Y$_2$Ru$_5$SiB$_2$ (space group P4/mbm) by DFT-r2SCAN => states at the Fermi level per eV per atom of its element (Y 4d) 0.28, states at the Fermi level per eV per atom of its element (Ru 4d) 1.13, states at the Fermi level per eV per atom of its element (Si 3p) 0.17, states at the Fermi level per eV per atom of its element (B 2p) 0.14